Relaxed structures from a DFT study of a 6-layer stack of WS2 in AbA CaC AbA BcB AbA BcB stacking; sites lettered from the bottom, anions in capitals

They can include metastable forms, forms that only their symmetry keeps from distorting, and reference structures, such as a clean host or a free molecule. Many lattices were held, and may come from another functional.

A free-standing sheet (12 S and 6 W atoms), relaxed in r2SCAN+rVV10:
18
Lattice="2.7482 -1.5867 0 2.7482 1.5867 0 0 0 49" pbc="T T F"
S 0 0 7.298
W 1.832 0 8.863
S 0 0 10.428
S 3.664 0 13.56
W 0 0 15.125
S 3.664 0 16.69
S 0 0 19.811
W 1.832 0 21.376
S 0 0 22.941
S 1.832 0 26.06
W 3.664 0 27.624
S 1.832 0 29.189
S 0 0 32.31
W 1.832 0 33.875
S 0 0 35.44
S 1.832 0 38.572
W 3.664 0 40.136
S 1.832 0 41.701

A free-standing sheet (12 S and 6 W atoms), relaxed in rev-vdW-DF2:
18
Lattice="2.7455 -1.5851 0 2.7455 1.5851 0 0 0 49" pbc="T T F"
S 0 0 7.396
W 1.83 0 8.975
S 0 0 10.554
S 3.661 0 13.606
W 0 0 15.186
S 3.661 0 16.765
S 0 0 19.816
W 1.83 0 21.395
S 0 0 22.975
S 1.83 0 26.026
W 3.661 0 27.605
S 1.83 0 29.184
S 0 0 32.235
W 1.83 0 33.814
S 0 0 35.394
S 1.83 0 38.446
W 3.661 0 40.025
S 1.83 0 41.603

A free-standing sheet (12 S and 6 W atoms), relaxed in optB86b-vdW:
18
Lattice="2.7439 -1.5842 0 2.7439 1.5842 0 0 0 49" pbc="T T F"
S 0 0 7.356
W 1.829 0 8.935
S 0 0 10.515
S 3.659 0 13.582
W 0 0 15.163
S 3.659 0 16.743
S 0 0 19.808
W 1.829 0 21.388
S 0 0 22.968
S 1.829 0 26.033
W 3.659 0 27.612
S 1.829 0 29.192
S 0 0 32.257
W 1.829 0 33.837
S 0 0 35.417
S 1.829 0 38.485
W 3.659 0 40.064
S 1.829 0 41.644

A free-standing sheet (12 S and 6 W atoms), relaxed in LDA:
18
Lattice="2.7114 -1.5654 0 2.7114 1.5654 0 0 0 49" pbc="T T F"
S 0 0 7.755
W 1.808 0 9.32
S 0 0 10.886
S 3.615 0 13.821
W 0 0 15.387
S 3.615 0 16.954
S 0 0 19.896
W 1.808 0 21.462
S 0 0 23.029
S 1.808 0 25.972
W 3.615 0 27.538
S 1.808 0 29.104
S 0 0 32.046
W 1.808 0 33.613
S 0 0 35.179
S 1.808 0 38.114
W 3.615 0 39.68
S 1.808 0 41.245
